First-principles data

HfO₂(001) (monoclinic, fluorinated, bridging F: 7.6 nm⁻²), F atom (bonded to B, and to Hf of the surface; one of 2 alike) of intact adsorbed BF3, coverage 0.95 per nm² by r²SCAN ΔSCF on r²SCAN+rVV10 geometries (remark: its lab check passed, but had no case like this; one of several forms of this termination; the surface is metastable, as it has a lower form) -> core-level F 1s binding energy (from the vacuum level of the adsorbate-free surface, calibrated to one measured line) 692.08 eV
β-Si₃N₄(0001) with 6.0 NH₂/nm² and 6.0 NH/nm², band of the free N-H stretch of hydrogen-bonded NH2 bonded to Hf and Si (one mode per cell) at the reacting site after the step N-HfCl2(NH2)* + NH3 → N-HfCl(NH2)2* + HCl (earlier: HfCl4 binds at N-H and loses Cl as HCl, then NH3 replaces the grafted group's Cl with NH2, releasing HCl), 1.5 nm² cell by r²SCAN+rVV10 (remark: not checked against measurements; the product may have lower forms) -> infrared intensity (per cell, field normal to the surface) 6.8 km/mol
ZrN [Fm-3m], Ga migration by the vacancy mechanism, on N's site, paired with a vacancy of N by PBEsol on r²SCAN geometries (remark: not checked against measurements; activation energies built on it missed their lab check) -> migration barrier (in all three dimensions) 3.21 eV, top of the highest hop in which the guest moves (above the lowest guest-vacancy pair) 3.19 eV
cyclic CCHCH₂CHCHCHCHCH adsorbed on the Rh(100) surface by optB88-vdW//rev-vdW-DF2 (remark: the same calculation in rev-vdW-DF2 missed its lab check) -> formation energy (against CH4(g) and H2(g)) 6.64 eV
initially bare Ge(100), with buckled dimers (p(2×2)), then modified (added Br: 6.3 per nm²), recoil ejection of Br from the surface, kick along the outward normal to the Br atom, which has 1 Br-Ge bond to the surface and is outermost, 1.28 nm² cell at 0 K by r²SCAN+rVV10 on r²SCAN geometries (remark: the same calculation in r2SCAN missed its lab check on differences between elements' cohesive energies) -> frozen-atom removal energy (to take neutral Br far away with every atom frozen) 3.29 eV
a single Os adatom on bare MgO(100) by r²SCAN+rVV10 (remark: functionals disagree on its spin) -> distance to the nearest O atom (at its lowest site) 2.04 Å, height above the clean surface's outermost atom (at its lowest site) 2.09 Å, Bader charge (at its lowest site) -0.25 e, magnitude of its Hirshfeld spin moment (at its lowest site) 3.66 μB
all-amorphous Al₂O₃-on-InGaZn₄O₇ stack, Zn atom (bonded to 4 O at 1.89 to 2.21 Å; 2.1 Å from the defect's centre; 0.3 Å into the amorphous InGaZn4O7 from the interface) at an O vacancy (charge +2; 0.1 Å into the amorphous Al2O3 from the interface) in a stack by HSE06 ΔSCF (remark: atoms' shifts narrowly missed their lab check; one small model of the interface; includes a wider rearrangement of the stack) -> core-level Zn 2p binding-energy shift (relative to the same atom without the defect) 1.37 eV
a-Ga₂O₃, Ga atom (bonded to 5 O; to 4 O without the defect; 3.90 Å from the defect) at interstitial H (charge -1; as H on metal; nearest metals Ga at 1.6 Å, Ga at 1.8 Å, Ga at 3.3 Å, Ga at 3.3 Å and Ga at 3.4 Å) by HSE06 on r²SCAN geometries (remark: such values missed their lab check; a learned potential made the glass; usually not the lowest form at this charge) -> quadrupole coupling C_Q of ⁷¹Ga 23.2 MHz
vacancy-compensated, anion-doped Pca2₁ ZrO₂ with N on 3.12% of anion sites and 1.56% of O sites empty, clamped to the polar phase's (111) plane at 0% biaxial strain, in its own lowest orientation, Zr32O61N2 cell by r²SCAN+rVV10 (remark: not checked against measurements) -> shortest edge of the pseudocubic cell 5.072 Å, middle edge of the pseudocubic cell 5.097 Å, longest edge of the pseudocubic cell 5.266 Å
amorphous InGaZnO₄ with a surface OH density of 6.9 nm⁻², band of the O-H stretch of OH bonded to Al and In (one mode per cell) at the reacting site before the step O-H* + O-AlMe2* → (O)2AlMe* + CH4 (earlier: AlMe3 monomer binds at O-H and loses Me as CH4), 1.2 nm² cell by r²SCAN+rVV10 (remark: not checked against measurements; one small patch, and a learned potential made the glass; noisy force constants) -> infrared intensity (per cell, field normal to the surface) 19 km/mol
a-In–Ga–Zn–O with cation ratio In:Ga:Zn = 3:1:2, O atom (bonded to 4 In; 3.95 Å from the defect) at interstitial H (charge -1; as H on metal; nearest metals Zn at 1.7 Å, In at 1.8 Å, In at 2.8 Å, In at 2.8 Å and Ga at 3.4 Å) by r²SCAN (remark: not checked against measurements; a learned potential made the glass; usually not the lowest form at this charge; without the cell's charged background, about 0.2 eV higher per unit of positive charge; with the core hole its sign may differ) -> initial-state O 1s binding-energy shift (relative to its element's mean in the defect-free film) -0.31 eV, initial-state O 1s binding-energy shift (relative to the same atom without the defect) -0.01 eV
Zn4SeS3 [P-43m], interstitial Si, an ordered alloy, with the pure elements as reservoirs by HSE (remark: a lower state may be missing; the guest may have taken a host atom's site; not checked against measurements) -> formation energy with Fermi level at valence band top (charge +4) -0.74 eV, formation energy with Fermi level at valence band top (charge -2) 10.15 eV
In on Ta's site in amorphous Cu50Ta50, mean over sites by RPBE on r²SCAN geometries (remark: not checked against measurements; a learned potential made the glass; only 2 sites gave a value) -> substitution energy (against bulk In and bulk Ta) 0.58 eV
reaction Ru(CH3)Cp(CO)2* → Ru(cyclo[CCHCHCHCH])(CH3)(CO)2* + H* on Ru(0001) precovered with 6.3 CH3 per nm², 1.59 nm² cell by harmonic transition-state theory on RPBE//rev-vdW-DF2 (remark: the layer rearranges into a higher form than its reference, and a lower one may exist; the search may have missed a lower arrangement of the layer; any barrier to entering the layer is left out; may be too fast, as any rise to the separated fragments isn't counted) -> log10 of the reaction probability per collision from the gas (300 °C, if the layer doesn't block it) -28.1
monoclinic zirconium oxide, pair made of lanthanum incorporated on the zirconium sublattice and carbon incorporated on the oxygen sublattice, charge +3, on the O site with 3 Zr at 2.05 to 2.16 Å, atom: O with 1 C at 1.32 Å, 2 Zr at 2.30 to 2.32 Å and 1 La at 2.46 Å, 1.3 Å from the defect by r²SCAN -> Bader charge of O (ground state) -1.32 e, change in the Bader charge of O (from the perfect crystal) -0.02 e
niobium metal [Im3̄m], silicon replacing niobium at the 71-degree mixed (1/2)⟨111⟩ dislocation, Burgers vector 1/2⟨111⟩, line along ⟨111⟩, glide plane (110), one defect per 8.5 Å of line by RPBE on PBEsol geometries (remark: the same calculation in r2SCAN missed its lab check in other metals) -> binding energy to the dislocation (positive if they attract) 0.79 eV
interstitial F in amorphous In-Ga-Zn oxide (In:Ga:Zn = 10:1:1), mean over sites by r²SCAN (remark: a learned potential made the glass; not checked against measurements; a lower hop is often missed; one hop doesn't show how mobile it is; the sites that gave a value needn't be typical) -> lowest single-hop barrier (charge -1, F moves to another place) 1.12 eV
silicon (111) surface with one CH₃ bonded to every outermost atom, O atom (in HO2Ru; bonded to Ru, and to 2 Si of the surface) of reacted RuO4 (split into HORu (with H from the slab, on C) and 3 × O (on Si)), coverage 0.87 per nm² by r²SCAN+rVV10 (remark: other products may be lower) -> bond length O-Ru 2.17 Å, shortest bond length O-Si (to the surface) 1.68 Å, longest bond length O-Si (to the surface) 1.70 Å, height above the adsorbate-free surface's top heavy atom -1.6 Å
a-SiO₂ (4.1 OH/nm²), surface Si atom (bonded to 3 O, and to O of the adsorbate; 1.7 Å below the adsorbate-free surface's top heavy atom) beside intact adsorbed OH, coverage 0.69 per nm² by r²SCAN+rVV10 (remark: one small patch, and a learned potential made the glass; the surface is metastable, as it has a lower form; a bond of the surface opens) -> shortest bond length Si-O 1.62 Å, longest bond length Si-O 1.64 Å, bond length Si-O (to the adsorbate) 1.60 Å
ZnTe (F-43m) at a substitutional Na doping level of 2.8×10²⁰ cm⁻³ (Zn-site dopant fraction x = 1.56%), periodic array of neutral dopants, at the undoped r2SCAN+rVV10 lattice, no spin-orbit coupling by LAK on r²SCAN geometries (remark: not checked against measurements) -> dopant scattering potential for holes (rms matrix element times cell volume, between states 0.45 Å⁻¹ apart and 0.14 eV from the band edge) 25 eV Å³
a-In₂O₃, O atom (bonded to 3 In at 2.02 to 2.15 Å), defect-free, quenched sample 6 by LAK on r²SCAN geometries (remark: such values missed their lab check; a learned potential made the glass) -> quadrupole coupling C_Q of ¹⁷O 3.99 MHz
O-doped cubic BN (F-43m) with 6.25% of the N sites substituted (5.3×10²¹ cm⁻³), periodic array of neutral dopants, at the undoped r2SCAN lattice, no spin-orbit coupling by TASK on r²SCAN geometries (remark: the same calculation in HSE06 missed its lab check) -> calculated change in the band gap (undoped host with as many electrons in jellium) -0.117 eV, optical effective mass (undoped host with as many electrons in jellium) 0.450 m_e, unscreened plasma energy (undoped host with as many electrons in jellium) 4.03 eV
hydroxyl-covered hexagonal La₂O₃(0001) bearing 10.0 OH groups per square nanometer, surface O atom (bonded to 2 La, and to Hf of the adsorbate; 0.2 Å below the adsorbate-free surface's top heavy atom) beside the adsorbed product of the step O-Hf(NMe2)3* + H2O → O-Hf(NMe2)2(OH)* + HNMe2 (earlier: Hf(NMe2)4 binds at O-H and loses NMe2 as HNMe2), coverage 0.83 per nm² by PBEsol ΔSCF on r²SCAN+rVV10 geometries (remark: its lab check passed, but had no case like this; one of several forms of this termination; the surface is metastable, as it has a lower form; the product may have lower forms; a little less sure, as it converged slowly) -> core-level O 1s binding energy (from the vacuum level of the adsorbate-free surface, calibrated to one measured line) 532.60 eV
AlN(10-10), with one NH2 on each top Al and one H on each top N, reaction N-H* + Si2Cl6 → N-Si(SiCl3)Cl2* + HCl (first ligand exchange; SiCl3 = trichlorosilyl), 0.93 nm² cell by r²SCAN+rVV10 -> change in the cell's outward dipole (after the step, with any gaseous product gone, from the surface before the step) -0.41 e Å